HSE gives the (010) face of β-NaFeO2-type magnesium silicon nitride (9.7 Å slab) a theoretical band gap of 4.14 eV. Measurements on bulk MgSiN2 (Pna21) find a band gap of 5.6 eV (X-ray emission and absorption).

HSE gives a (001)-oriented film of yttrium antimonide (t ≈ 9 Å, outermost Y atoms replaced with Lu) a theoretical band gap of 0.00 eV.